DFT results

formula  symmetry  system  functional  remark  result  expt.
ZrTiSi2  Pmc21  -2% uniaxial strain along [100]  DFT-LDA  -  average DOS within approximately ±0.2 eV of the Fermi level 0.319 states/eV per atom; strain energy E_s 4.329 meV atom⁻¹; uniaxial stress (+ tensile, − compressive) -4.219 GPa  -
indium antimonide-I  -  -  vdW-DF2  -  calculated Vickers hardness (empirical relation) 2.180 GPa; longitudinal sound speed in the polycrystalline material 3.075 km/s; isotropic aggregate V_S 1.730 km/s; Debye temperature from elastic wave velocities 166.6 K  Knoop hardness 223 kgf/mm² (zincblende, 300 K), longitudinal speed of sound 3.59 km/s (293 K), transverse speed of sound 1.91 km/s (293 K), Debye temperature 205 K
MnFe6Pt  P4/mmm  -0.5% uniaxial strain along [110]  DFT (PBEsol)  -  average DOS within approximately ±0.2 eV of the Fermi level 1.091 states/eV per atom; spin polarization around the Fermi energy 17.11 %; maximum site-projected spin moment 2.397 Bohr magnetons; strain energy E_s 0.190 meV atom⁻¹; uniaxial stress (+ tensile, − compressive) -0.785 GPa  -
sodium indate  R-3m  10 GPa  HSE06@PBE  -  calculated minimum vertical band gap 3.854 eV  NaInO2 (R-3m) at ambient pressure: band gap 3.9 eV (powder)
RuNi7  Im-3m  in the Fe7Ru lattice  DFT-LDA  -  net spin moment 0.00 Bohr magnetons per atom  -
cuprite cuprous oxide  -  ε_[111] = +3%, uniaxial  DFT (PBEsol)  without LO-TO splitting  top zone-centre optical mode 670 cm^-1  unstrained Cu2O (Pn-3m): highest zone-centre phonon 79 meV (Γ4- (Γ15-) mode)
antiperovskite Co3AlC  -  in the MgCo3C lattice  MACE-MPA-0 (machine-learned potential)  -  longitudinal sound speed in the polycrystalline material 6.676 km/s; isotropic aggregate V_S 3.572 km/s; Debye temperature from elastic wave velocities 538.6 K  -
AgSc2KO4  C2/m  -  DFT (PBEsol)  -  calculated minimum vertical band gap 2.757 eV  -
FeCoNi2Si8  Cm  -  DFT (PBE)  -  ρ_calc 4.854 g/cm^3; mean NN distance 2.310 Å; unit-cell parameter a 12.63 Å; lattice parameter b 3.812 Å; c lattice constant 6.595 Å; lattice parameter β (conventional cell) 100.1 degrees  -
Ga3P2As  Imm2  -  PET-OMat-S (machine-learned potential)  -  Hill-averaged shear modulus G_H 45.38 GPa; modulus of elasticity (Hill average) 111.9 GPa; Poisson's ratio ν_H in the Hill approximation 0.233; calculated Vickers hardness (empirical relation) 6.852 GPa; longitudinal sound speed in the polycrystalline material 5.447 km/s; isotropic aggregate V_S 3.213 km/s  -
Cd2PbSeTe2  Imm2  -  DFT (PBEsol)  -  atomic volume 35.7 Å3/atom  -
LiNa5F6  C2/m  ε_[100] = -0.5%, uniaxial  DFT (PBE)  -  strain energy E_s 0.126 meV atom⁻¹; uniaxial stress (+ tensile, − compressive) -0.372 GPa  -